DFT results

Crystal & Space group & Functional & Electron density of states mass [m_e] & Effective density of conduction states at 300 K [per cm³] & Distance to the next conduction band [eV] & Hole mass [m_e] & Hole density of states mass [m_e] & Effective density of valence states at 300 K [per cm³] \\
\hline
B$_{6}$ClK$_{3}$O$_{10}$ & R3m, No. 160 & DFT-r2SCAN & 0.54 & 1e+19 & 1.29 & 38 & 19 & 2e+21 \\
Cs6AuI2Br3 & C2/m & r2SCAN+rVV10 & 1.2 & 3.5e+19 & 0.34 & 7.9 & 7.0 & 4.7e+20 \\
CuK$_{2}$NbS$_{4}$ & Fddd, No. 70 & r2SCAN+rVV10 & 3.3 & 1.5e+20 & 0.00 & 2.5 & 6.6 & 4.2e+20 \\
C$_{26}$H$_{36}$N$_{2}$O$_{2}$ & P$\bar{1}$, No. 2 & r2SCAN+rVV10 & 7.2 & 4.9e+20 & 0.06 & 43 & 11 & 9.5e+20 \\